Computed values

Crystal  Space group  System  Functional  Result
SnGe2SiO8  #47  +2% strain along [010], no Poisson relaxation  MACE-MPA-0+D3(BJ) (machine-learned potential)  strain energy 5.659 meV per atom; uniaxial stress (tension positive) 8.946 GPa
Ba2ZrTiO6  P4/mmm  +2% uniaxial strain along [110], other dimensions held  MACE-MPA-0 (machine-learned potential)  strain energy 4.781 meV per atom; uniaxial stress (tension positive) 5.267 GPa
Hg4S2TeSe  #115  +3.6% (110) biaxial strain  DFT (PBEsol)  strain energy 8.306 meV per atom; average of the two in-plane principal stresses (tension taken as positive) 1.312 GPa
wurtzite BP  -  -1% (0001) biaxial strain  PET-OMat-S (machine-learned potential)  strain energy 3.263 meV per atom; average of the two in-plane principal stresses (tension taken as positive) -4.512 GPa